DFT results

We ran PBE on ordered CaHf0.5Zr0.5S3 [Pmc2_1] (remark: doubtful: it includes the strain energy of another functional's geometry) and found that its mixing energy relative to CaZrS3 and CaHfS3 in the Pnma structure is 0.071 meV atom⁻¹.